Calculated properties

Within DFT (PBEsol), rhombohedral Sc2NaSbO6 [#146] (on the lattice of NaSc2BiO6) (remark: doubtful) is found to have a hole conductivity effective mass (directional harmonic mean) of 6.848 m_e.
CaBaTi2O6 [P4mm] was studied in optB88-vdW, where its hole conductivity effective mass (directional harmonic mean) equals 1.408 m_e.
Within r2SCAN+D3(BJ), trigonal Ga2ZnS4 [#164] is found to have a hole conductivity effective mass (directional harmonic mean) of 0.548 m_e.
Within DFT (r2SCAN), Na2AgCuTe2 [P-6m2] is found to have a hole conductivity effective mass (directional harmonic mean) of 0.175 m_e.
trigonal AlPGeS [#156] was studied in rev-vdW-DF2, where its hole conductivity effective mass (directional harmonic mean) equals 0.390 m_e, its modulus of rigidity (Hill average) equals 23.05 GPa, its E_VRH equals 57.01 GPa, its C11 equals 127.2 GPa and its C12 equals 28.00 GPa.
monoclinic C12H6Se6 [#15] was studied in r2SCAN+D3(BJ) (remark: doubtful), where its hole conductivity effective mass (directional harmonic mean) equals 3.693 m_e.
stibnite Sb2S3 [Pnma] (+1.5% uniaxial strain along [001]) was studied in rev-vdW-DF2, where its hole conductivity effective mass (directional harmonic mean) equals 0.694 m_e, its energy difference ΔE with respect to the unstrained lattice equals 0.709 meV atom⁻¹ and its stress along the uniaxial loading direction (positive for tension) equals 0.634 GPa.
Within AK13, TeOI2 [Pmmn] is found to have a hole conductivity effective mass (directional harmonic mean) of 1.171 m_e.
Within GLLB-SC, C4Cl4S3 [P-1] (remark: doubtful) is found to have a hole conductivity effective mass (directional harmonic mean) of 5.106 m_e.
BeCd6Te7 [R3] was studied in DFT (r2SCAN), where its hole conductivity effective mass (directional harmonic mean) equals 0.238 m_e, its modulus of rigidity (Hill average) equals 16.53 GPa, its E_VRH equals 43.93 GPa, its C11 equals 68.49 GPa and its C12 equals 31.34 GPa.
Within DFT-LDA, AgGaSe2O8 [C2/m] (+3.6% uniaxial strain along [001]) (remark: doubtful) is found to have a hole conductivity effective mass (directional harmonic mean) of 3.304 m_e.
Within DFT-LDA, orthorhombic MgBaS2 [#59] is found to have a hole conductivity effective mass (directional harmonic mean) of 0.578 m_e.